DFT results

thermal atomic layer deposition of Mo on Mo(110) from MoO2Br2 and O2, with MoO2Br2 dosed first, doses: 10 Pa for 2 s then 100 Pa for 10 s, with 5 s purges | a mean-field microkinetic model on RPBE//rev-vdW-DF2 (worse than guessing on published processes) (remark: this model missed its lab check; saturation is unsure, as dense layers rebuild the surface; no growth of Mo, with solid Mo4O11 favoured; that may be false, as this functional puts deposition too far uphill) | net growth per cycle (GPC) of Mo at 100 °C: 0.00 atoms/nm² | net growth per cycle (GPC) of Mo at 200 °C: 0.00 atoms/nm² | net growth per cycle (GPC) of Mo at 300 °C: 0.00 atoms/nm² | net growth per cycle (GPC) of Mo at 400 °C: 0.00 atoms/nm²
gas-phase dissociative electron attachment e⁻ + AlMe2(OiPr) → AlMe2⁻ + OiPr | B2GP-PLYP-D3(BJ)//ωB97X-D3(BJ) (remark: not checked against measurements) | thermodynamic threshold (T = 0 K): 4.31 eV
the Σ5 (210)[001] symmetric tilt grain boundary in diamond-cubic Ge | r2SCAN | shortest Ge-Ge distance: 2.42 Å
Pd2Be (I4/mmm, #139), (001) single crystal, transport along [100], fully diffuse surface scattering (p = 0) | r2SCAN + a Boltzmann size-effect model (remark: not checked against measurements; its bulk resistivity comes from a calculation that missed its lab check) | ρ_film (5 nm, 295 K): 8.37 μΩ cm | ρ_film (10 nm, 295 K): 5.85 μΩ cm | ρ_film (20 nm, 295 K): 4.41 μΩ cm